First-principles data

TlLaF4 in P4/mmm by r²SCAN → total magnetic moment per atom 0.00 μB per atom
BiCuOTe (bismuth copper oxytelluride) in P4/nmm by r²SCAN → total magnetic moment per atom 0.00 μB per atom
InB3O6 in C2 by r²SCAN → total magnetic moment per atom 0.00 μB per atom
NbWNi6 in Pmm2 by r²SCAN → total magnetic moment per atom 0.00 μB per atom
TlIn5S6 in P21/m by r²SCAN → total magnetic moment per atom 0.00 μB per atom
CoNi2 in Cmcm by r²SCAN → total magnetic moment per atom 1.12 μB per atom
VZn2 in I4/mmm by r²SCAN → total magnetic moment per atom 0.00 μB per atom
ordered Hf0.75Ti0.25N in R-3m by r²SCAN → total magnetic moment per atom 0.00 μB per atom